Simulation summary

Within r²SCAN, tetragonal MoK₂RbSe₄ in I4̄2m (remark: doubtful: the cell and its end members may not have kept one structure) is found to have an alloy formation enthalpy from the I4̄3m parent compounds K₃MoSe₄ and Rb₃MoSe₄ of 0.513 meV atom⁻¹. tetragonal MoRb₂KSe₄ in I4̄2m was studied in TM (remark: doubtful: it includes the strain energy of another functional's geometry), where its alloy formation enthalpy from the I4̄3m parent compounds K₃MoSe₄ and Rb₃MoSe₄ equals 0.467 meV atom⁻¹.